First-principles data

The complex formed by Li on the Al site and Be on the Al site in AlN (charge -1, spin 1, about C1 symmetry, nucleus: Al with 4 N at 1.85 to 1.92 Å, 3.09 Å from the atom with the most spin) was studied in DFT-HSE06 (remark: the isotropic part lacks core polarization), where its principal ²⁷Al hyperfine coupling of smallest magnitude equals -12.2 MHz, its ²⁷Al principal hyperfine constant A_ii (middle in magnitude) equals -13.6 MHz and its principal ²⁷Al hyperfine coupling of largest magnitude equals -13.9 MHz.